Computed values

| formula | symmetry | case | experiment | method | remark | result |
|---|---|---|---|---|---|---|
| RhLa2 | I4/mcm, tetragonal | (100) facet | - | PBE | - | surface energy σ 0.54 J m-2 |
| Sc2NaKO4 | R-3m, rhombohedral | - | - | r2SCAN | - | calculated density 3.55 g/cm3; ΔE vs. competing phases 2 meV/atom; cohesive energy per atom 5.74 eV per atom |
| Mg2OsH6 | Fm-3m | - | - | an optimally tuned hybrid (PBE-based) | - | tuned fraction of short-range exact exchange 20.2 %; Wannier function spread (tuning orbital) 1.88 Å² |
| SnS, doped with 10^18.2 cm⁻³ Na, grown at 275 °C with anion share 1 | - | - | - | HSE (33% exact exchange) defect energies in mass action | an upper limit | log₁₀ of the charge carried by compensating defects in e per cm³ 12 |
| ZrTc2Sb | Fm-3m | - | - | r2SCAN | - | net magnetic moment μ 0.00 μB/atom |
| InP with 1×10¹⁶ cm⁻³ Be at −0.4% strain | - | - | - | VASP (r2SCAN) | - | E_bind 36.8 meV; ⟨r²⟩^(1/2) 2.78 nm; T_freeze-out 94.2 K |
| RuBa2 | Fm-3m, cubic | (111) facet | - | PBE | - | surface energy σ 0.29 J m-2 |
| Sc2CF2 | P-3m1 | - | - | a learned potential, on slabs that it relaxed and DFT didn't | - | average surface energy of the equilibrium crystal shape from slabs relaxed with a machine-learned potential rather than DFT 0.42 J m-2; fractional contribution of the dominant facet family to the Wulff surface area, using MLFF-relaxed rather than DFT-relaxed slabs 77 %; flatness of the Wulff polyhedron based on surface slabs relaxed only with a machine-learned force field 6.88; equilibrium morphology elongation (slabs optimised with an ML potential, not with DFT) 1; Wulff shape sphericity (MLIP-relaxed slabs, no DFT relaxation) 0.52 |
| NV defect (q = −1) in zinc-blende SiC with a cap of one tin atom and two germanium atoms at a strain of (+1.6%, +0.4%, 0%) | - | - | - | PBE spin-spin tensor | - | zero-field splitting parameter D 1441 MHz; E 153 MHz |
| Al2Au4V2C | P-3m1, trigonal | - | - | r2SCAN | - | atomic volume 14.7 Å³ per atom |
| high-k/metal gate stack (TiC, 2.1 nm HfO2, 0.5 nm SiO2 IL) with 2 Zr at the cap plane, 3 atom(s) missing from the O plane, 4 missing from the contact plane and 2 N + 1 O present in the second plane | - | - | - | PBEsol rigid separation | - | ideal work of adhesion 9.51 J m-2 |
| Si(111) surface with 2/3 ML CF3 and 1/3 ML H at a strain of −2% | - | - | - | VASP (PBE) | - | grafting energy E_graft 0.617 eV per site; E_vac − E_VBM 6.16 eV |
| Li2PdO2 | Immm | (011) surface | - | r2SCAN | - | ionization potential (IP) 3.87 eV |
| PaAuHg2 | Fm-3m | - | - | r2SCAN | - | E_f -0.09 eV per atom |
| Pb2Al10Mn7 | P4/nmm, tetragonal | - | - | r2SCAN | - | atomic volume 16.2 Å³ per atom |
| Ti3OsGa5 | P-62m | - | - | r2SCAN | - | calculated density 7.98 g/cm3; ΔE vs. competing phases 92 meV/atom; cohesive energy per atom 4.47 eV per atom; electronic DOS g(EF) 0.30 per eV per atom |
| ZnBaBr4 | Pnna, orthorhombic | anion: Br | - | r2SCAN+rVV10 | - | ΔE_rxn for hydrolytic decomposition yielding HBr 0.43 eV per H₂O |
| BiSrAsO6 | P312, trigonal | - | - | r2SCAN | - | E_f -1.69 eV per atom |
| PtAc2As | R-3m, rhombohedral | - | - | r2SCAN | - | calculated density 9.50 g/cm3; ΔE vs. competing phases 112 meV/atom; cohesive energy per atom 5.31 eV per atom; electronic DOS g(EF) 0.68 per eV per atom |
| AgPdHf | I4mm, tetragonal | (110) facet | - | r2SCAN | - | vacuum work function 4.44 eV |
| AlTlSi2As4 | Ima2, orthorhombic | - | - | HSE06+D3 | - | E_f -0.01 eV per atom |
| ZrAsS | Immm, orthorhombic | (011) facet | - | r2SCAN | - | vacuum work function 4.98 eV |
| Tc3As7 | Im-3m, cubic | (111) facet | - | r2SCAN | - | surface energy σ 0.92 J m-2 |
| In2Zn2S5 | R3m, rhombohedral | - | band gap 2.7 eV (IIIa, 300 K, direct, E perpendicular to c, absorption) | HSE06 | - | calculated Eg 0.90 eV |